{"formula": "tetragonal Au2RhSc3", "sg": "P4/mmm", "xc": "DFT-r2SCAN", "spectral reflectance R(λ) at 450 nm [%]": 26, "spectral reflectance R(λ) at 550 nm [%]": 34, "spectral reflectance R(λ) at 633 nm [%]": 50, "spectral reflectance R(λ) at 650 nm [%]": 54}
{"formula": "orthorhombic AsLa4P2S", "sg": "Imma", "xc": "r2SCAN+rVV10", "elastic modulus c44 [GPa]": 33.6, "elastic modulus c55 [GPa]": 33.4, "elastic modulus c66 [GPa]": 77.3}
{"formula": "Sr2Zn6Ge3", "sg": "P-62m", "xc": "DFT-r2SCAN", "electronic density of states at the Fermi level N(EF) [per eV per atom]": 0.19}
{"formula": "monoclinic AgAsBiO5", "sg": "C2/c", "xc": "DFT-r2SCAN", "average QTAIM charge of Ag [e]": 0.76, "average QTAIM charge of Bi [e]": 2.32, "average QTAIM charge of As [e]": 2.80, "average QTAIM charge of O [e]": -1.17}
{"formula": "trigonal CdCl6Tc", "sg": "P-31m", "xc": "r2SCAN+rVV10", "calculated smallest direct gap [eV]": 1.84}
{"formula": "hexagonal Br3NiRb", "sg": "P6_3/mmc", "xc": "r2SCAN+U+rVV10", "electron occupation of the 4p subshell per rubidium atom": 6.0, "occupied Rb 4p band centre relative to the VBM [eV]": -9.51, "electron occupation of the 3d subshell per nickel atom": 8.3, "occupied Ni 3d band centre relative to the VBM [eV]": -3.31, "electron occupation of the 4p subshell per bromine atom": 5.6, "occupied Br 4p band centre relative to the VBM [eV]": -1.62}
{"formula": "orthorhombic Bi4SbSr2", "sg": "Fmmm", "xc": "r2SCAN+rVV10", "magnitude of CQ(Sb) [MHz]": 326, "maximum antimony nuclear quadrupole resonance (NQR) frequency [MHz]": 97.7}
{"formula": "Cs2RbCrOF5", "sg": "Fmm2", "xc": "r2SCAN+U", "cell volume per atom [Å^3/atom]": 19.1}
{"formula": "monoclinic B10Na2O17Tl2", "sg": "C2/c", "xc": "DFT-HSE06", "calculated smallest direct gap [eV]": 5.76, "calculated band gap including spin-orbit coupling [eV]": 5.40, "calculated direct band gap with SOC [eV]": 5.50}
{"formula": "monoclinic C4H5N3O2", "sg": "P2_1/c", "xc": "r2SCAN+rVV10", "energy separation between the two highest valence bands [eV]": 0.00}
{"formula": "BiCu2Br6", "sg": "C2/m", "xc": "r2SCAN+rVV10", "electronic density of states N(EF) with SO coupling [per eV per atom]": 0.46}
{"formula": "monoclinic Ba2CaSr3Te6", "sg": "C2/m", "xc": "r2SCAN+rVV10", "dE_g/dP [meV/GPa]": -68.4, "calculated volume deformation potential of the band gap aV [eV]": 2.43, "calculated derivative of the smallest direct gap with respect to ln V [eV]": 2.24, "bulk modulus under hydrostatic loading [GPa]": 35.5}